Computed values

r2SCAN+U gives Co3Mn4O8 (R-3m) a formation energy of -1.7 eV/atom.
r²SCAN gives LiYbAs (P6₃/mmc) a formation energy of -1.2 eV/atom.